{"formula": "(-111)-oriented monoclinic HfO2 with a hydroxylated surface holding 2.3 terminal OH, 2.3 bridged OH and 2.3 H2O per square nanometre", "case": "C atom (bonded to 3 H and C; C-C 1.48 Å) of intact adsorbed acetylacetone (enol), coverage 0.76 per nm²", "xc": "r2SCAN ΔSCF on r2SCAN+rVV10 geometries", "remark": "not checked against measurements; at best metastable, as a reacted form is lower", "C 1s binding energy shift relative to C bonded to 3 H and C in gas-phase Hacac (1.49 Å from its heavy neighbor) [eV]": 0.25, "initial-state part of the C 1s shift (relative to C bonded to 3 H and C in gaseous Hacac, 1.49 Å from its heavy neighbour) [eV]": 1.08, "final-state (screening) part of the C 1s shift (relative to C bonded to 3 H and C in gaseous Hacac, 1.49 Å from its heavy neighbour) [eV]": -0.83}
{"formula": "H/Ru(0001) (1 ML, fcc hollow)", "case": "C atom (in C12H31MoN4, which has no bond to the surface; bonded to 3 H and N; C-N 1.45 Å) of reacted Mo(NtBu)2(NMe2)2 (turned into C12H31MoN4 (with H from the slab, with no bond to the surface)), coverage 0.63 per nm²", "xc": "r2SCAN ΔSCF on r2SCAN+rVV10 geometries", "remark": "not checked against measurements; other products may be lower; a charge-transfer final state, so the main line may lie higher", "core-level C 1s binding-energy shift (relative to C bonded to 3 H and N in gaseous Mo(NtBu)2(NMe2)2, after adding the adsorbate-free surface's work function) [eV]": 0.16, "final-state (screening) part of the C 1s shift (relative to C bonded to 3 H and N in gaseous Mo(NtBu)2(NMe2)2, after adding the adsorbate-free surface's work function) [eV]": -1.50}